CoPtGa2O6 (Ibca) by HSE06 -> maximum local magnetic moment 2.58 μ_B, J_s 0.00 T, ferromagnetic stabilization energy relative to the lowest competing magnetic order -2 meV per magnetic atom